Relaxed structures from a DFT study of Mg on Si's site at the perfect 60° dislocation in Si (Fd-3m)

They can include metastable forms and reference structures, such as a clean host or a free molecule. Learned potentials proposed many of the starting structures, and made any amorphous part.

The defect in the dipole's cell (MgSi575, charge +1, net moment 1 μB), relaxed in r2SCAN:
576
Lattice="18.2425 -18.9558 -1.0481 21.6862 18.9558 0.6063 0 0 15.3992" pbc="T T T"
Si 17.627 -2.763 -0.053
Si 23.77 -0.45 -0.131
Si 25.888 0.402 -0.087
Si 19.805 -16.205 -0.005
Si 15.384 -15.431 0.009
Si 22.094 -15.402 0.014
Si 15.476 -3.599 0.008
Si 22.095 -3.58 -0.019
Si 24.302 -2.767 0.013
Si 15.614 -13.086 0.111
Si 22.268 -13.034 0.065
Si 17.826 -12.258 0.074
Si 24.544 -12.27 0.111
Si 17.879 -9.898 0.097
Si 24.593 -9.875 0.112
Si 20.092 -9.094 0.079
Si 13.495 -6.834 0.138
Si 20.041 -6.732 0.053
Si 26.844 -6.646 0.135
Si 15.639 -5.952 0.083
Si 22.253 -5.94 0.058
Si 11.294 -3.181 0.14
Si 13.533 -9.153 0.163
Si 26.85 -9.074 0.175
Si 29.095 -5.758 0.202
Si 29.102 -3.301 0.173
Si 11.332 -9.884 0.328
Si 31.522 -2.613 0.346
Si 10.889 -0.931 0.33
Si 32.149 -0.283 0.417
Si 9.124 -6.152 0.468
Si 38.78 -0.431 0.501
Si 34.438 0.411 0.487
Si 6.911 -6.801 0.584
Si 9.139 -3.864 0.579
Si 34.808 2.757 0.633
Si 4.985 -2.747 0.747
Si 30.709 3.847 0.878
Si 33.01 6.766 0.864
Si 5.425 -0.411 0.963
Si 7.702 0.31 1.036
Si 1.131 0.407 0.965
Si 30.793 6.13 0.985
Si 8.396 2.619 1.134
Si 28.601 9.844 1.11
Si 26.509 6.659 1.215
Si 26.437 9.018 1.24
Si 10.846 3.289 1.349
Si 10.844 5.742 1.303
Si 13.09 9.058 1.325
Si 24.307 13.052 1.336
Si 29.044 0.862 1.432
Si 17.688 5.909 1.443
Si 24.32 5.911 1.394
Si 13.099 6.631 1.37
Si 19.901 6.703 1.439
Si 19.845 9.066 1.403
Si 15.346 9.86 1.38
Si 22.057 9.868 1.373
Si 22.099 12.228 1.39
Si 15.39 12.258 1.373
Si 17.664 13.017 1.412
Si 24.456 15.407 1.409
Si 15.637 2.725 1.507
Si 28.608 3.109 1.505
Si 17.85 3.544 1.53
Si 24.469 3.568 1.53
Si 17.827 15.385 1.457
Si 20.111 16.181 1.468
Si 22.319 2.733 1.57
Si 13.976 -0.457 1.68
Si 16.116 0.387 1.677
Si 20.52 -0.424 1.755
Si 27.141 -0.343 1.846
Si 22.691 0.391 1.779
Si 16.46 -16.235 1.915
Si 18.714 -15.404 1.915
Si 18.752 -3.574 1.889
Si 14.377 -2.807 1.927
Si 20.936 -2.769 1.885
Si 18.916 -13.045 1.987
Si 21.157 -12.244 1.99
Si 21.212 -9.877 2.004
Si 16.793 -9.1 2.029
Si 23.451 -9.09 2.027
Si 16.735 -6.747 2.009
Si 23.412 -6.712 1.995
Si 18.919 -5.933 1.97
Si 25.647 -5.901 2.039
Si 12.363 -3.903 2.044
Si 25.532 -3.521 1.97
Si 27.774 -2.643 2.039
Si 14.573 -12.261 2.05
Si 14.608 -9.925 2.083
Si 27.974 -9.922 2.119
Si 30.231 -6.621 2.148
Si 12.435 -6.186 2.115
Si 32.517 -5.874 2.243
Si 10.236 -9.157 2.291
Si 32.638 -3.482 2.275
Si 34.98 -2.757 2.337
Si 31.215 0.682 2.336
Si 10.229 -6.858 2.356
Si 35.465 -0.421 2.407
Si 37.739 0.381 2.433
Si 5.866 -5.972 2.531
Si 8.121 -2.955 2.539
Si 5.934 -3.643 2.636
Si 33.942 3.618 2.64
Si 31.745 2.935 2.709
Si 10.842 -0.893 2.776
Si 34.055 5.946 2.753
Si 2.176 -0.404 2.89
Si 4.464 0.406 2.929
Si 8.561 -0.672 2.955
Si 4.939 2.743 2.987
Si 29.709 6.841 2.958
Si 29.697 9.14 3.019
Si 7.291 3.465 3.058
Si 7.417 5.856 3.094
Si 27.543 6.063 3.223
Si 9.708 6.597 3.203
Si 11.964 9.9 3.231
Si 25.338 9.871 3.17
Si 25.359 12.214 3.226
Si 12.16 2.626 3.332
Si 14.295 5.875 3.317
Si 23.212 6.719 3.318
Si 16.489 9.069 3.315
Si 23.15 9.07 3.289
Si 18.729 9.854 3.329
Si 18.775 12.223 3.334
Si 21.016 13.021 3.326
Si 14.415 3.494 3.401
Si 21.025 5.909 3.369
Si 16.532 6.688 3.356
Si 21.185 15.383 3.382
Si 23.428 16.212 3.361
Si 12.689 0.306 3.508
Si 19.005 2.746 3.485
Si 25.54 2.78 3.485
Si 21.188 3.552 3.476
Si 27.594 3.762 3.46
Si 17.22 -0.424 3.648
Si 23.893 -0.408 3.726
Si 19.383 0.398 3.653
Si 19.785 -16.203 3.838
Si 22.102 -3.564 3.832
Si 17.636 -2.767 3.805
Si 26.05 0.466 3.752
Si 15.462 -15.434 3.876
Si 22.077 -15.399 3.859
Si 22.261 -13.034 3.914
Si 17.838 -12.255 3.924
Si 17.887 -9.894 3.947
Si 20.098 -9.089 3.928
Si 20.046 -6.725 3.9
Si 15.642 -5.955 3.939
Si 22.259 -5.93 3.907
Si 15.488 -3.6 3.854
Si 11.221 -2.994 3.853
Si 24.316 -2.752 3.863
Si 15.629 -13.079 3.953
Si 24.538 -12.272 3.959
Si 24.588 -9.88 3.961
Si 13.546 -9.178 4.041
Si 26.846 -9.084 4.025
Si 13.513 -6.867 4.042
Si 26.837 -6.66 3.985
Si 29.089 -5.774 4.049
Si 29.08 -3.327 4.01
Si 11.341 -9.898 4.18
Si 31.509 -2.658 4.197
Si 32.108 -0.338 4.242
Si 9.137 -6.09 4.308
Si 34.424 0.399 4.333
Si 6.923 -6.747 4.431
Si 9.135 -3.793 4.406
Si 38.779 -0.431 4.351
Si 34.928 2.728 4.524
Si 5.008 -2.749 4.607
Si 30.8 3.793 4.71
Si 33.021 6.75 4.712
Si 1.111 0.409 4.807
Si 30.81 6.09 4.83
Si 5.521 -0.422 4.851
Si 7.869 0.29 4.971
Si 8.426 2.626 4.992
Si 28.6 9.903 4.964
Si 26.418 6.876 5.107
Si 26.395 9.18 5.115
Si 10.859 3.298 5.206
Si 10.849 5.748 5.157
Si 13.103 6.634 5.221
Si 13.092 9.06 5.175
Si 15.349 9.86 5.23
Si 22.062 9.868 5.226
Si 22.102 12.23 5.242
Si 15.393 12.254 5.223
Si 24.317 13.037 5.182
Si 28.733 3 5.332
Si 17.69 5.909 5.298
Si 24.302 5.943 5.252
Si 19.907 6.701 5.295
Si 19.848 9.067 5.256
Si 17.666 13.015 5.261
Si 17.829 15.383 5.305
Si 24.472 15.399 5.264
Si 20.11 16.182 5.316
Si 15.636 2.729 5.366
Si 22.304 2.751 5.428
Si 17.861 3.543 5.4
Si 24.443 3.591 5.389
Si 13.846 -0.497 5.504
Si 16.014 0.379 5.515
Si 20.55 -0.416 5.59
Si 22.712 0.409 5.598
Si 18.762 -3.571 5.743
Si 20.945 -2.763 5.737
Si 27.227 -0.341 5.72
Si 16.49 -16.237 5.796
Si 18.734 -15.407 5.785
Si 18.92 -13.046 5.842
Si 21.16 -12.244 5.844
Si 23.413 -6.71 5.846
Si 18.932 -5.929 5.822
Si 12.294 -3.728 5.808
Si 25.536 -3.518 5.818
Si 14.382 -2.805 5.766
Si 14.601 -12.271 5.904
Si 14.634 -9.945 5.942
Si 21.213 -9.876 5.856
Si 16.805 -9.093 5.88
Si 23.452 -9.09 5.878
Si 16.748 -6.739 5.86
Si 12.391 -6.053 5.931
Si 25.648 -5.9 5.89
Si 27.784 -2.654 5.886
Si 27.973 -9.922 5.97
Si 30.229 -6.623 5.999
Si 10.247 -9.131 6.125
Si 32.519 -5.885 6.096
Si 32.642 -3.498 6.126
Si 10.225 -6.83 6.194
Si 34.983 -2.765 6.189
Si 31.373 0.653 6.218
Si 35.465 -0.43 6.256
Si 37.744 0.381 6.287
Si 29.087 0.885 6.33
Si 5.879 -5.942 6.39
Si 8.184 -2.943 6.413
Si 5.978 -3.616 6.501
Si 31.845 2.937 6.546
Si 34.022 3.63 6.492
Si 34.082 5.956 6.601
Si 2.147 -0.406 6.721
Si 4.419 0.413 6.74
Si 4.929 2.745 6.827
Si 29.722 6.868 6.777
Si 8.764 -0.719 6.912
Si 7.285 3.476 6.898
Si 7.413 5.863 6.94
Si 29.709 9.167 6.851
Si 27.521 6.193 7.017
Si 27.583 3.915 7.12
Si 9.706 6.6 7.053
Si 11.963 9.899 7.082
Si 25.328 9.923 7.073
Si 25.362 12.256 7.105
Si 12.158 2.598 7.188
Si 14.292 5.871 7.17
Si 21.033 5.914 7.233
Si 16.529 6.689 7.208
Si 23.216 6.726 7.187
Si 16.486 9.07 7.167
Si 23.152 9.081 7.152
Si 18.727 9.855 7.18
Si 18.772 12.225 7.187
Si 21.013 13.022 7.177
Si 21.175 15.383 7.232
Si 23.416 16.205 7.204
Si 25.587 2.807 7.307
Si 14.404 3.487 7.253
Si 12.754 0.284 7.432
Si 19.046 2.755 7.358
Si 21.247 3.56 7.369
Si 17.226 -0.412 7.464
Si 19.405 0.404 7.484
Si 17.633 -2.755 7.649
Si 23.842 -0.399 7.56
Si 25.979 0.462 7.561
Si 19.801 -16.208 7.703
Si 22.09 -15.406 7.719
Si 15.482 -3.59 7.709
Si 22.11 -3.557 7.683
Si 24.32 -2.738 7.709
Si 15.464 -15.435 7.752
Si 15.636 -13.083 7.816
Si 22.266 -13.037 7.768
Si 17.841 -12.252 7.778
Si 24.542 -12.274 7.814
Si 17.889 -9.891 7.8
Si 24.591 -9.878 7.814
Si 20.1 -9.085 7.781
Si 13.505 -6.822 7.836
Si 20.05 -6.72 7.755
Si 26.841 -6.653 7.836
Si 15.647 -5.943 7.784
Si 22.263 -5.923 7.759
Si 11.299 -3.168 7.839
Si 13.549 -9.14 7.859
Si 26.848 -9.08 7.877
Si 29.094 -5.767 7.901
Si 29.094 -3.315 7.86
Si 11.35 -9.865 8.019
Si 31.529 -2.659 8.049
Si 10.889 -0.921 8.03
Si 32.218 -0.361 8.121
Si 9.131 -6.13 8.168
Si 38.771 -0.428 8.221
Si 34.486 0.393 8.214
Si 6.913 -6.758 8.283
Si 9.143 -3.846 8.279
Si 4.984 -2.746 8.449
Si 34.927 2.73 8.403
Si 30.842 3.857 8.476
Si 33.038 6.785 8.544
Si 5.422 -0.41 8.662
Si 7.699 0.31 8.735
Si 1.126 0.402 8.673
Si 30.826 6.146 8.656
Si 29.059 0.942 8.775
Si 8.391 2.619 8.832
Si 28.6 9.898 8.805
Si 28.7 3.209 8.991
Si 10.842 3.29 9.047
Si 10.842 5.743 9.003
Si 26.454 6.843 8.987
Si 13.09 9.06 9.027
Si 26.411 9.156 8.989
Si 17.689 5.913 9.148
Si 24.331 5.939 9.114
Si 13.098 6.633 9.071
Si 19.903 6.707 9.147
Si 19.845 9.071 9.108
Si 15.347 9.861 9.084
Si 22.056 9.873 9.081
Si 22.098 12.233 9.094
Si 15.391 12.257 9.083
Si 17.665 13.018 9.117
Si 24.306 13.054 9.05
Si 24.454 15.409 9.115
Si 15.637 2.729 9.212
Si 17.85 3.549 9.241
Si 17.825 15.387 9.166
Si 20.11 16.183 9.174
Si 22.439 2.77 9.323
Si 24.633 3.603 9.302
Si 13.977 -0.451 9.381
Si 16.117 0.392 9.378
Si 20.556 -0.401 9.453
Si 27.228 -0.285 9.513
Si 22.739 0.419 9.471
Si 18.732 -15.404 9.641
Si 18.765 -3.559 9.59
Si 14.382 -2.799 9.628
Si 20.953 -2.749 9.586
Si 16.485 -16.239 9.666
Si 18.921 -13.042 9.695
Si 14.584 -12.255 9.747
Si 21.162 -12.238 9.694
Si 21.218 -9.869 9.706
Si 16.798 -9.093 9.73
Si 23.458 -9.078 9.728
Si 16.742 -6.738 9.71
Si 23.424 -6.695 9.695
Si 18.928 -5.921 9.672
Si 25.66 -5.877 9.738
Si 12.368 -3.892 9.743
Si 25.555 -3.488 9.663
Si 27.802 -2.609 9.731
Si 14.612 -9.919 9.783
Si 27.974 -9.922 9.821
Si 12.445 -6.172 9.813
Si 30.228 -6.617 9.853
Si 31.195 0.733 9.937
Si 10.256 -9.127 9.978
Si 32.515 -5.875 9.957
Si 32.63 -3.483 9.995
Si 10.241 -6.834 10.054
Si 34.973 -2.759 10.051
Si 5.865 -5.963 10.241
Si 8.121 -2.951 10.242
Si 35.443 -0.422 10.161
Si 37.728 0.381 10.164
Si 5.934 -3.636 10.341
Si 33.946 3.631 10.344
Si 31.731 2.977 10.381
Si 34.065 5.955 10.438
Si 10.84 -0.893 10.477
Si 2.179 -0.405 10.596
Si 4.466 0.404 10.633
Si 29.748 6.924 10.613
Si 8.56 -0.668 10.656
Si 4.941 2.741 10.691
Si 29.716 9.207 10.7
Si 7.292 3.464 10.76
Si 7.417 5.855 10.795
Si 27.6 6.129 10.88
Si 9.708 6.597 10.905
Si 11.963 9.902 10.934
Si 25.33 9.901 10.934
Si 12.153 2.625 11.029
Si 14.292 5.876 11.017
Si 23.215 6.721 11.035
Si 16.486 9.069 11.018
Si 23.149 9.074 10.999
Si 18.726 9.855 11.032
Si 18.775 12.224 11.038
Si 25.354 12.236 10.96
Si 21.015 13.023 11.03
Si 14.404 3.493 11.098
Si 28.081 3.863 11.14
Si 21.029 5.912 11.079
Si 16.528 6.689 11.058
Si 21.185 15.384 11.087
Si 23.428 16.212 11.068
Si 12.688 0.306 11.208
Si 19.023 2.748 11.183
Si 21.216 3.556 11.181
Si 17.226 -0.423 11.344
Si 19.391 0.4 11.345
Si 25.891 2.873 11.277
Si 23.932 -0.365 11.42
Si 22.126 -3.534 11.532
Si 17.635 -2.768 11.504
Si 26.118 0.514 11.456
Si 19.803 -16.201 11.552
Si 15.421 -15.428 11.597
Si 22.09 -15.396 11.567
Si 22.266 -13.03 11.616
Si 17.834 -12.251 11.627
Si 17.888 -9.888 11.649
Si 20.103 -9.079 11.629
Si 20.057 -6.71 11.601
Si 15.636 -5.961 11.639
Si 22.274 -5.907 11.606
Si 15.487 -3.604 11.553
Si 11.219 -2.995 11.555
Si 24.349 -2.712 11.56
Mg 28.999 1.165 11.622
Si 15.619 -13.075 11.659
Si 24.542 -12.267 11.66
Si 24.592 -9.873 11.661
Si 13.528 -9.192 11.738
Si 26.848 -9.074 11.726
Si 13.505 -6.878 11.741
Si 26.841 -6.647 11.685
Si 29.083 -3.301 11.712
Si 29.087 -5.761 11.753
Si 11.316 -9.917 11.869
Si 31.482 -2.619 11.899
Si 9.137 -6.095 12.01
Si 31.956 -0.254 11.958
Si 6.923 -6.753 12.136
Si 9.133 -3.796 12.107
Si 38.786 -0.435 12.062
Si 34.34 0.431 12.062
Si 30.394 3.788 12.179
Si 5.01 -2.75 12.315
Si 34.859 2.754 12.257
Si 33.002 6.723 12.39
Si 1.116 0.413 12.512
Si 30.778 6.076 12.478
Si 5.527 -0.424 12.554
Si 7.872 0.288 12.674
Si 8.428 2.624 12.694
Si 28.607 9.895 12.666
Si 26.487 6.776 12.834
Si 26.428 9.109 12.834
Si 10.857 3.296 12.906
Si 10.849 5.747 12.857
Si 13.101 6.634 12.921
Si 13.091 9.059 12.877
Si 15.346 9.859 12.934
Si 22.057 9.869 12.93
Si 22.101 12.23 12.945
Si 15.392 12.253 12.931
Si 24.313 13.048 12.905
Si 17.684 5.905 12.996
Si 24.33 5.93 12.952
Si 19.899 6.701 12.995
Si 19.844 9.066 12.957
Si 17.665 13.013 12.965
Si 17.827 15.379 13.011
Si 24.471 15.406 12.976
Si 20.109 16.179 13.02
Si 15.624 2.723 13.055
Si 22.368 2.751 13.104
Si 17.845 3.538 13.083
Si 24.537 3.581 13.081
Si 13.843 -0.505 13.201
Si 16.011 0.374 13.21
Si 20.551 -0.416 13.28
Si 22.716 0.405 13.291
Si 18.762 -3.572 13.441
Si 20.946 -2.762 13.434
Si 16.475 -16.234 13.495
Si 18.727 -15.403 13.484
Si 18.919 -13.042 13.542
Si 21.162 -12.237 13.543
Si 23.429 -6.686 13.546
Si 18.929 -5.931 13.521
Si 12.286 -3.743 13.507
Si 25.569 -3.46 13.522
Si 14.375 -2.815 13.465
Si 27.249 -0.231 13.497
Si 14.575 -12.274 13.602
Si 14.617 -9.948 13.641
Si 21.219 -9.865 13.555
Si 16.793 -9.098 13.579
Si 23.462 -9.073 13.577
Si 16.744 -6.743 13.559
Si 12.379 -6.071 13.631
Si 25.67 -5.86 13.589
Si 27.833 -2.573 13.603
Si 27.975 -9.917 13.669
Si 30.23 -6.614 13.7
Si 10.228 -9.168 13.826
Si 32.515 -5.864 13.793
Si 32.629 -3.467 13.824
Si 10.214 -6.86 13.892
Si 34.978 -2.754 13.887
Si 35.439 -0.417 13.95
Si 37.729 0.382 13.98
Si 31.167 0.781 13.958
Si 5.882 -5.958 14.097
Si 8.183 -2.95 14.116
Si 33.785 3.667 14.142
Si 5.979 -3.628 14.205
Si 31.499 3.068 14.163
Si 34.044 5.968 14.303
Si 2.157 -0.401 14.421
Si 4.427 0.416 14.441
Si 28.896 1.212 14.438
Si 4.941 2.747 14.53
Si 29.72 6.799 14.461
Si 29.691 9.111 14.546
Si 8.765 -0.726 14.614
Si 7.293 3.479 14.6
Si 27.624 5.835 14.64
Si 7.417 5.865 14.64
Si 27.74 3.438 14.813
Si 9.708 6.604 14.752
Si 23.156 9.071 14.844
Si 11.965 9.905 14.781
Si 25.345 9.882 14.771
Si 25.372 12.226 14.806
Si 12.156 2.592 14.887
Si 14.402 3.481 14.949
Si 14.289 5.867 14.868
Si 21.031 5.908 14.923
Si 16.525 6.683 14.906
Si 23.218 6.717 14.876
Si 16.484 9.064 14.866
Si 18.723 9.852 14.88
Si 18.771 12.22 14.886
Si 21.01 13.018 14.878
Si 21.178 15.379 14.932
Si 23.414 16.215 14.907
Si 19.023 2.745 15.025
Si 25.569 2.738 15.032
Si 21.217 3.55 15.016
Si 12.753 0.276 15.13
Si 17.219 -0.421 15.159
Si 19.396 0.396 15.175
